DFT results

compound & space group & case & method & remark & result \\
\hline
the gas-phase ion-pair formation e⁻ + CoCl2(py) → CoCl2⁻ + pyridine⁺ + e⁻ & - & py: pyridine & r2SCAN-D4//ωB97X-D3(BJ) & not checked against measurements & thermochemical onset at 0 K 7.62 eV \\
W(110) surface covered by half a monolayer of oxygen on triply coordinated sites in a (2×1) pattern & - & aniline adsorbed, 1.13 nm² supercell & r2SCAN+rVV10 & - & adsorption-induced change in cell dipole moment, positive with the positive end outward 0.58 e Å; Φ(with adsorbate) − Φ(without adsorbate) -0.94 eV; zero-point correction to the adsorption energy, ΔE$_{ZPE}$ 0.08 eV; entropy change on adsorption (harmonic approximation, 250 °C, 1 bar) -188 J/(mol K) \\
gas-phase reaction Li(acnac) → Li + acnac & - & acnac: 4-methylamino-3-penten-2-onato & CCSD(T)//PBE0-D3(BJ) & not checked against measurements & bond dissociation enthalpy, ΔH_298 435.7 kJ mol⁻¹ \\
ring opening of adsorbed cyclo[CCH(O)CHCHCHCH] to CHCHCHCHCCHO* on Ir(211) & - & - & r2SCAN+rVV10//rev-vdW-DF2 & the same calculation in rev-vdW-DF2 missed its lab check & activation barrier relative to the adsorbed reactant 0.68 eV \\
gas-phase reaction HfI4 + Si(OCH3)(OSiH3)3 → Hf(CH3O)I3 + SiI(OSiH3)3 & - & second reactant: a molecular model of a methoxy group; surface modeled: silica & r2SCAN-D4//ωB97X-D3(BJ) & not checked against measurements & H(products) − H(reactants) at 298 K 15.3 kJ mol⁻¹ \\
gas-phase EI fragmentation pathway CoCl$_{2}$(OH) + e⁻ → CoCl(OH) + Cl⁺ + 2e⁻ & - & - & B2GP-PLYP-D3(BJ)//ωB97X-D3(BJ) & not checked against measurements & thermochemical onset at 0 K 14.70 eV \\
RuSi & Pm-3m & free-standing 0.62 nm thick (110) film, 3 atomic layers, 300 K, current along [1-10] & r2SCAN & not checked against measurements & ballistic conductance per unit width at E − E$_{F}$ = -0.2 eV 6.96 G₀/nm; ballistic conductance per unit width at E − E$_{F}$ = -0.1 eV 6.83 G₀/nm; ballistic conductance per unit width at E − E$_{F}$ = +0.1 eV 6.39 G₀/nm; ballistic conductance per unit width at E − E$_{F}$ = +0.2 eV 5.81 G₀/nm \\
reaction Ru(MeCp)2* → Ru(cyclo[C(CH2)CHCHCHCH])(MeCp)* + H* on Ru(0001) & - & - & RPBE//rev-vdW-DF2 & - & E$_{TS}$ relative to the gas-phase reactant 1.19 eV \\